Calculated properties

Formula & Symmetry & Theory & Remark & Result \\
\hline
monoclinic Rb$_4$PdPtC$_4$ & C2/m, #12 & DFT (PBE) & doubtful & hole mass (harmonic mean over directions) 0.631 m_e \\
monoclinic Cu$_3$In$_2$AlO$_6$ & C2/m, #12 & PBEsol0 & - & theoretical widest gap near the Fermi level 2.720 eV; theoretical gap between filled and empty levels 2.720 eV \\